Calculated properties

Calculations on the solution-phase reaction H2O2 + SiF(OH)2(CH2SiH3) → H2O + SiF(OH)2(OCH2SiH3) (solvent: water) (undissociated molecules at 1 mol/L in pure water, no explicit solvent) with ωB97M-V/C-PCM//B3LYP-D4 (remark: checked against only a few measurements) yield a reaction free energy at 25 °C of -300.7 kJ mol⁻¹.